Calculated properties

DFT-PBEsol predicts that Ca2C3 [Pnnm] has a mean electron mass of 0.70 m_e.

rVV10 predicts that C7H6ClNO2 [P-1] (remark: doubtful) has a mean electron mass of 4.05 m_e.

PBEsol+D3(BJ) predicts that ordered In$_{0.125}$Ga$_{0.875}$Se$_{0.875}$S$_{0.125}$ [No. 156] (+1% biaxial strain in the (0001) plane) has a mean electron mass of 0.11 m_e.

DFT-PBEsol gives rubidium calcium trichloride (RbCaCl$_{3}$) [No. 127] a mean electron mass of 0.41 m_e.

SCAN gives C$_{20}$H$_{17}$ClN$_{2}$O$_{4}$ [No. 1] (at 4 GPa) (remark: doubtful) a mean electron mass of 4.17 m_e.

DFT (r2SCAN) gives Na2CN2 [C2/m] (+2% biaxial strain in the (001) plane, other dimensions held) a mean electron mass of 0.70 m_e.

HLE17 predicts that ordered Mg$_{0.5}$Cd$_{0.5}$Se$_{0.5}$Te$_{0.5}$ [No. 160] has a mean electron mass of 0.19 m_e.

hybrid DFT (HSE06) gives beryllium telluride (BeTe) [No. 216] (-0.8% biaxial strain in the (111) plane) a mean electron mass of 0.34 m_e.